MnFePd3Ni3 [#99] / DFT (PBEsol) / density of states within about 0.4 eV of the Fermi energy 0.765 states/eV per atom / spin polarisation in the vicinity of the Fermi level -27.24 % / highest spin moment of any atom 3.704 Bohr magnetons
Nb2W2S7Te [#156], Sc on the W site (site 2 of 2), 1 out of 6 / r2SCAN+D3(BJ) / density of states within about 0.4 eV of the Fermi energy 0.503 states/eV per atom
K2OsBr6 [Fm-3m], neutral Br-on-Os antisite, 36-atom cell / DFT (r2SCAN) / density of states within about 0.4 eV of the Fermi energy 0.481 states/eV per atom / spin polarisation in the vicinity of the Fermi level -53.54 % / net spin magnetic moment per cell 6.808 Bohr magnetons / highest spin moment of any atom 1.694 Bohr magnetons
KCuF3 [#221], neutral Cu monovacancy, calculated in a cell of 40 atoms / hybrid DFT (HSE06) / density of states within about 0.4 eV of the Fermi energy 0.231 states/eV per atom
Ga5N4As [#160], P on the N site (site 2 of 4), 1 out of 16 / DFT (r2SCAN) / density of states within about 0.4 eV of the Fermi energy 0.069 states/eV per atom
Hf4S3Se3Te2 [Cm], As substituting for Se (site 2 of 3), 1 in 6 / r2SCAN+D3(BJ)-ATM / density of states within about 0.4 eV of the Fermi energy 0.147 states/eV per atom
TaWS3Te, Sb substituting for Te in a sheet, 1 in 6 / mBEEF / density of states within about 0.4 eV of the Fermi energy 0.459 states/eV per atom
Co3Pd2 [#156], Ag on the Pd site (site 2 of 4), dopant: Ag, 25% / DFT (r2SCAN) / density of states within about 0.4 eV of the Fermi energy 0.784 states/eV per atom / spin polarisation in the vicinity of the Fermi level -63.94 % / net spin magnetic moment per cell 12.19 Bohr magnetons / highest spin moment of any atom 2.117 Bohr magnetons
Ti4TaC4 [#87], neutral H interstitial, calculated in a cell of 36 atoms / DFT (r2SCAN) / density of states within about 0.4 eV of the Fermi energy 0.354 states/eV per atom
AlB2 [#191], Li on the Al site, 1 out of 24 / hybrid DFT (HSE06) / density of states within about 0.4 eV of the Fermi energy 0.098 states/eV per atom
TiTaAl4 [#63], neutral H interstitial, calculated in a cell of 36 atoms / DFT (r2SCAN) / density of states within about 0.4 eV of the Fermi energy 0.415 states/eV per atom
Ti3Te2 [#139], neutral Te monovacancy, calculated in a cell of 45 atoms / HSE06+D3(BJ) / density of states within about 0.4 eV of the Fermi energy 0.559 states/eV per atom
Zr12C6AsP2Se3 [#189] / DFT (r2SCAN) / density of states within about 0.4 eV of the Fermi energy 0.344 states/eV per atom / alloy formation enthalpy from the P-6m2 parent compounds Zr4C2PSe and Zr4C2AsSe 1.985 meV/atom
LaRuIn4 [#51] / DFT (PBEsol) / density of states within about 0.4 eV of the Fermi energy 0.473 states/eV per atom / VRH shear modulus G 39.95 GPa / E_VRH 103.2 GPa / VRH Poisson's ratio 0.291 / longitudinal sound speed in the polycrystalline material 4.003 km s⁻¹ / transverse sound velocity v_t of the polycrystalline aggregate 2.174 km s⁻¹
Ti2Sn [#194] / HSE03 / density of states within about 0.4 eV of the Fermi energy 0.528 states/eV per atom
RhPt2Cu5 [#139] / DFT (LDA) / density of states within about 0.4 eV of the Fermi energy 0.835 states/eV per atom
fluorite-type CoSi2 [#225], Cr on the Si site, 1 out of 16 / hybrid DFT (HSE06) / density of states within about 0.4 eV of the Fermi energy 0.277 states/eV per atom
La3Cu4Al3In [#160] / DFT (PBEsol) / density of states within about 0.4 eV of the Fermi energy 0.495 states/eV per atom / alloy formation enthalpy from the I-43m parent compounds La3Cu4Al4 and La3Cu4In4 2.562 meV/atom
MoMnInC [#164], Mg on the Mn site, 1 out of 8 / hybrid DFT (HSE06) / density of states within about 0.4 eV of the Fermi energy 0.363 states/eV per atom / spin polarisation in the vicinity of the Fermi level 1.44 % / net spin magnetic moment per cell 23.95 Bohr magnetons / highest spin moment of any atom 3.748 Bohr magnetons
Sr2NiCuSb2 [#187] / DFT (LDA) (remark: doubtful) / density of states within about 0.4 eV of the Fermi energy 0.450 states/eV per atom
Nb2Pd9Bi [#123], neutral Nb monovacancy, calculated in a cell of 24 atoms / DFT (PBEsol) / density of states within about 0.4 eV of the Fermi energy 0.481 states/eV per atom
Hf5Sb3 [#69], neutral interstitial Hf, calculated in a cell of 32 atoms / optPBE-vdW / density of states within about 0.4 eV of the Fermi energy 0.584 states/eV per atom
Ni3Ge [#194], neutral Ni antisite on the Ge site, calculated in a cell of 24 atoms / DFT (r2SCAN) / density of states within about 0.4 eV of the Fermi energy 1.030 states/eV per atom / spin polarisation in the vicinity of the Fermi level -28.79 % / highest spin moment of any atom 0.758 Bohr magnetons
HfW3Mo4N8 [#6], Se on the N site (site 2 of 8), 1 out of 16 / DFT (PBEsol) / density of states within about 0.4 eV of the Fermi energy 0.381 states/eV per atom
Pd8Zn2Se [P4/mmm], neutral Se vacancy, 44-atom cell / DFT (PBEsol) / density of states within about 0.4 eV of the Fermi energy 0.770 states/eV per atom
TiRhPdCu [Pmmm], neutral Ti vacancy, 32-atom cell / DFT (r2SCAN) / density of states within about 0.4 eV of the Fermi energy 0.410 states/eV per atom
Nb3Ir [Pm-3n], Lu substituting for Ir, 12.5% Lu / hybrid DFT (HSE06) / density of states within about 0.4 eV of the Fermi energy 0.571 states/eV per atom
TaW3Se7Te [#156], S on the Te site, 1 out of 4 / hybrid DFT (HSE06) / density of states within about 0.4 eV of the Fermi energy 0.153 states/eV per atom
Ti6N5 [C2/m], neutral N interstitial, 33-atom cell / rev-vdW-DF2 / density of states within about 0.4 eV of the Fermi energy 0.431 states/eV per atom
Co4NiCu [#174], Mn on the Cu site, 1 out of 6 / DFT (r2SCAN) / density of states within about 0.4 eV of the Fermi energy 0.781 states/eV per atom / spin polarisation in the vicinity of the Fermi level -62.14 % / highest spin moment of any atom 3.243 Bohr magnetons
MnAl [Pm-3m] / DFT (LDA) / density of states within about 0.4 eV of the Fermi energy 0.987 states/eV per atom / spin polarisation in the vicinity of the Fermi level -76.17 % / highest spin moment of any atom 1.692 Bohr magnetons; vs lab value: MnAl (τ, P4/mmm): ordered moment 1.94 μB (for Mn)
AuAg2 [#70], Cu on the Ag site (next to 8 Ag and 4 Au), 1 out of 16 / hybrid DFT (HSE06) / density of states within about 0.4 eV of the Fermi energy 0.241 states/eV per atom